PBEsol run on Ti2N2F (I4/mmm) finished: enthalpy of formation = -2.20 eV atom⁻¹
r2SCAN run on ThMo2O8 (thorium molybdate) (P-3m1) finished: enthalpy of formation = -2.65 eV atom⁻¹; vs experiment: ThMo2O8 (phase not stated): formation enthalpy -2742.2 kJ/mol (298.15 K, solution calorimetry)
r2SCAN run on Pt4SrP6 (C2/c) finished: enthalpy of formation = -0.93 eV atom⁻¹
r2SCAN run on AuCsSi2Br6 (Pa-3) finished: enthalpy of formation = -0.96 eV atom⁻¹
r2SCAN run on PdPtAl4 (P4/mmm) finished: enthalpy of formation = -0.80 eV atom⁻¹
r2SCAN run on AlGa2CaON3 (R3m) finished: enthalpy of formation = -1.46 eV atom⁻¹
HSEsol run on SrSm2Se4 (I-42d) finished: enthalpy of formation = -2.22 eV atom⁻¹
r2SCAN run on Ta3TiCu3O11 (Cc) finished: enthalpy of formation = -2.43 eV atom⁻¹
r2SCAN run on Ti3Al2MgO10 (Amm2) finished: enthalpy of formation = -3.27 eV atom⁻¹
r2SCAN run on Be12SiB6 (Cm) finished: enthalpy of formation = -0.02 eV atom⁻¹
r2SCAN+rVV10 run on PdBa4 (I4/mmm) finished: enthalpy of formation = -0.25 eV atom⁻¹
r2SCAN run on Ca3Mg2Hg3 (P63/mcm) finished: enthalpy of formation = -0.46 eV atom⁻¹
r2SCAN run on SnHf3N (Cmcm) finished: enthalpy of formation = -1.01 eV atom⁻¹
r2SCAN run on Ta2SrSi4O14 (Cmm2) finished: enthalpy of formation = -3.10 eV atom⁻¹
HSEsol run on GaZnCd2Si2As5S (P1) finished: enthalpy of formation = -0.34 eV atom⁻¹
r2SCAN run on Ba4LiGe2ON5 (P-1) finished: enthalpy of formation = -0.98 eV atom⁻¹
HSE06+D3 run on BeHgTe2 (I-42d) finished: enthalpy of formation = -0.31 eV atom⁻¹
r2SCAN+rVV10 run on simple cubic barium bismuthate finished: enthalpy of formation = -2.04 eV atom⁻¹
r2SCAN+rVV10 run on MoAsTe2 (P-3m1) finished: enthalpy of formation = -0.23 eV atom⁻¹
r2SCAN+U run on Ni2NaO4 (Pmmn) finished: enthalpy of formation = -1.15 eV atom⁻¹
r2SCAN+rVV10 run on AlMgSbTe (Pmn2_1) finished: enthalpy of formation = -0.58 eV atom⁻¹
r2SCAN run on AlCo4Mn2Nb (P4/mmm) finished: enthalpy of formation = -0.30 eV atom⁻¹
HSE06 run on B17O21N3 (C2) finished: enthalpy of formation = -2.29 eV atom⁻¹
r2SCANh run on Hf6Al6Ga6ScLa6Ca6SbO48 (R-3) finished: enthalpy of formation = -3.30 eV atom⁻¹